Simulation summary

With r2SCAN meta-GGA, we obtain for Ba3TaNbO8 (R3m) an average high-frequency dielectric constant of 3.510 and a directionally averaged long-wavelength refractive index of 1.873.
With AK13, we obtain for AgInCl4 (I-4) an average high-frequency dielectric constant of 2.544, a directionally averaged long-wavelength refractive index of 1.595 and a signed birefringence (nε − nω) of 0.046.
Calculations on CsCuC2 (P4/mmm) (using the RbCuC2 cell parameters) with DFT (PBEsol) (remark: doubtful) yield an average high-frequency dielectric constant of 4.199 and a directionally averaged long-wavelength refractive index of 2.049.
Calculations on MgBeSi2P4 (I-4) with DFT (PBEsol) (remark: doubtful) yield an average high-frequency dielectric constant of 9.523 and a directionally averaged long-wavelength refractive index of 3.086.